Simulation summary

At the HSE06 level, a C atom occupying a N lattice site (C(N)) in h-BN (at the measured lattice, charge 0, spin 1/2, about D3h symmetry, nucleus: B with 2 N at 1.44 Å and 1 C at 1.51 Å, 1.51 Å from the atom with the most spin, mean of 3 alike) (remark: in a test radical the isotropic part was over 25% off the all-electron value) shows an A(¹¹B) principal value (smallest in magnitude) of -16.4 MHz, a principal ¹¹B hyperfine coupling constant with the second-largest absolute value of -17.7 MHz, a ¹¹B principal hyperfine component Azz (largest in magnitude) of -23.7 MHz and a core contribution to A_iso(¹¹B) of -1.06 MHz. At the HSE06 level, a B atom occupying a C lattice site (B(C)) in beta-SiC (3C polytype, charge 0, spin 1/2, about C1 symmetry, nucleus: B with 4 Si at 1.92 to 2.02 Å, part of the defect and with the most spin) (remark: in a test radical the isotropic part was over 25% off the all-electron value) shows an A(¹¹B) principal value (smallest in magnitude) of -14.9 MHz, a principal ¹¹B hyperfine coupling constant with the second-largest absolute value of -15.2 MHz, a ¹¹B principal hyperfine component Azz (largest in magnitude) of 55.0 MHz and a core contribution to A_iso(¹¹B) of -30.0 MHz.